Simulation summary

[r2SCAN + Landauer transport] Σ11 (995)/(-3 -3 13)[1-10] asymmetric tilt grain boundary in fcc Ir (remark: this method missed its lab check): specific resistance = 0.526 fΩ m², mean electron reflection probability (incident from the (995) grain) = 49.9 %, mean electron reflection probability (incident from the (-3 -3 13) grain) = 52.3 %, Landauer conductance per area = 0.9720 ×10¹⁵ S/m²
[PBEsol+SOC + Landauer transport] bcc-W(110)/Cl/bcc-W(110) with an interfacial Cl areal density of 12.3 nm⁻², listed from the bottom up, close-packed rows parallel (remark: the same calculation in r2SCAN missed its lab check on sharp joins of pure metals; an idealized interface; a lower structure may exist): specific resistance = 90.2 fΩ m², mean electron reflection probability = 98.5 %, Landauer conductance per area = 0.01093 ×10¹⁵ S/m²
[r2SCAN + Landauer transport] Σ27 (115)[1-10] symmetric tilt grain boundary in CsCl-type RhAl (remark: this method missed its lab check on pure metals' clean boundaries; may not be converged): specific resistance = 4.57 fΩ m², mean electron reflection probability = 67.6 %, Landauer conductance per area = 0.1479 ×10¹⁵ S/m²
[r2SCAN + Landauer transport] junction of two fcc Rh(111) electrodes with 7.1 Si atoms per nm² between them, listed from the bottom up, close-packed rows parallel, the two leads aligned (remark: this method missed its lab check on sharp joins of pure metals; an idealized interface; it has moments that may be an artifact): specific resistance = 0.495 fΩ m², mean electron reflection probability = 51.8 %, Landauer conductance per area = 1.047 ×10¹⁵ S/m²
[LAK + Landauer transport] Σ57 (871)[-111] symmetric tilt grain boundary in bcc Mo (remark: the same calculation in r2SCAN missed its lab check): specific resistance = 0.610 fΩ m², mean electron reflection probability = 40.6 %, Landauer conductance per area = 0.6661 ×10¹⁵ S/m²
[PBEsol + Landauer transport] the Σ11 (113)[1-10] symmetric tilt grain boundary in bcc Ta (remark: the same calculation in r2SCAN missed its lab check): specific resistance = 0.697 fΩ m², mean electron reflection probability = 55.5 %, Landauer conductance per area = 0.7965 ×10¹⁵ S/m²
[PBEsol + Landauer transport] junction of two fcc Cu(001) electrodes with 3.5 O atoms per nm² between them, listed from the bottom up, close-packed rows parallel (remark: the same calculation in r2SCAN missed its lab check on sharp joins of pure metals; an idealized interface): specific resistance = 0.482 fΩ m², mean electron reflection probability = 34.9 %, Landauer conductance per area = 0.7246 ×10¹⁵ S/m²
[r2SCAN + Landauer transport] hcp Ru(0001) / 12.3 F atoms nm⁻² / hcp Ru(0001), listed from the bottom up, close-packed rows parallel (remark: this method missed its lab check on sharp joins of pure metals; an idealized interface): specific resistance = 3.35 fΩ m², mean electron reflection probability = 85.0 %, Landauer conductance per area = 0.2541 ×10¹⁵ S/m²